Simulation summary

r2SCAN run on YNiBi (space group P4/nmm) finished: theoretical density = 8.83 g/cm3, energy above the lowest-energy combination of other phases = 153 meV atom⁻¹, cohesive energy E_c = 4.29 eV atom⁻¹, DOS at E_F = 0.25 per eV per atom
r2SCAN+rVV10 run on B2O5Si (space group C2221, no. 20), NSP calculation finished: theoretical density = 2.36 g/cm3, cohesive energy E_c = 6.67 eV atom⁻¹
r2SCAN run on FeCoSi (space group F-43m) finished: theoretical density = 6.20 g/cm3, energy above the lowest-energy combination of other phases = 249 meV atom⁻¹, cohesive energy E_c = 4.83 eV atom⁻¹, DOS at E_F = 0.28 per eV per atom
r2SCAN+rVV10 run on F8TaY (space group Pc, no. 7) finished: theoretical density = 5.63 g/cm3, energy above the lowest-energy combination of other phases = 6 meV atom⁻¹, cohesive energy E_c = 5.88 eV atom⁻¹
r2SCAN run on BaHfO6W (space group P-1, no. 2) finished: theoretical density = 6.78 g/cm3, cohesive energy E_c = 6.83 eV atom⁻¹
r2SCAN run on BaIn2Se5Sr (space group I4/mcm, no. 140) finished: theoretical density = 5.02 g/cm3, energy above the lowest-energy combination of other phases = 229 meV atom⁻¹, cohesive energy E_c = 3.65 eV atom⁻¹
r2SCAN+rVV10 run on BiLaO10Y4 (space group P21/c, no. 14), NSP calculation finished: theoretical density = 6.17 g/cm3, cohesive energy E_c = 6.58 eV atom⁻¹
r2SCAN+rVV10 run on AlAs4Mn3Mo (space group P4/m, no. 83) finished: theoretical density = 6.49 g/cm3, energy above the lowest-energy combination of other phases = 155 meV atom⁻¹, cohesive energy E_c = 3.90 eV atom⁻¹, DOS at E_F = 0.36 per eV per atom
r2SCAN+U run on hulsite (BFe3O5) finished: theoretical density = 4.75 g/cm3, energy above the lowest-energy combination of other phases = -22 meV atom⁻¹; vs observed: BFe3O5 (paigeite, Pbam): density = 4.7 g/cm³
r2SCAN+U+rVV10 run on O7Ta2V (space group Pnna, no. 52) finished: theoretical density = 7.76 g/cm3, energy above the lowest-energy combination of other phases = 47 meV atom⁻¹
r2SCAN run on Cr2Cu2MnSr3W (space group P-3m1, no. 164), NSP calculation finished: theoretical density = 5.42 g/cm3, cohesive energy E_c = 3.27 eV atom⁻¹, DOS at E_F = 0.938 per eV per atom
r2SCAN run on Ba3Mo2As4 (space group P-1) finished: theoretical density = 5.63 g/cm3, energy above the lowest-energy combination of other phases = 133 meV atom⁻¹, cohesive energy E_c = 4.05 eV atom⁻¹, DOS at E_F = 0.24 per eV per atom
r2SCAN run on BaO24Sr7Tc4Ti4 (space group P4/mmm, no. 123) finished: theoretical density = 5.81 g/cm3, energy above the lowest-energy combination of other phases = 8 meV atom⁻¹, cohesive energy E_c = 6.10 eV atom⁻¹
r2SCAN run on Br3GeRb5Zn (space group P4/mmm, no. 123) finished: theoretical density = 3.13 g/cm3, energy above the lowest-energy combination of other phases = 76 meV atom⁻¹, cohesive energy E_c = 2.50 eV atom⁻¹, DOS at E_F = 0.13 per eV per atom
r2SCAN run on Ag2FO (space group Pnna, no. 52) finished: theoretical density = 7.21 g/cm3, energy above the lowest-energy combination of other phases = 0 meV atom⁻¹, cohesive energy E_c = 3.02 eV atom⁻¹, DOS at E_F = 0.06 per eV per atom
r2SCAN run on C2Ni2Y (space group P4/nmm, no. 129) finished: theoretical density = 6.47 g/cm3, energy above the lowest-energy combination of other phases = 224 meV atom⁻¹, cohesive energy E_c = 5.87 eV atom⁻¹, DOS at E_F = 0.47 per eV per atom